DFT results

At the r2SCAN (VASP) level, Sn occupying the Si lattice site at a (4,4)-type quadruple Shockley fault lying in the (0001) plane of silicon carbide (SiC) in P6_3mc (4H structure, stacking in Zhdanov notation toward the Si-polar face, net charge 0, ΔE = E(site) − E(bulk h site)) (remark: not checked against measurements) shows an E_site (hexagonal stacking, 0.9 Å from the fault midplane toward the anion face) of -0.002 eV, an E_seg (cubic stacking, 1.6 Å from the fault midplane toward the cation face) of 0.039 eV, an E_site (cubic stacking, 3.5 Å from the fault midplane toward the anion face) of 0.046 eV, an E_seg (cubic stacking, 4.1 Å from the fault midplane toward the cation face) of 0.042 eV and an E_site (cubic stacking, 13.5 Å from the fault midplane toward the anion face) of 0.043 eV.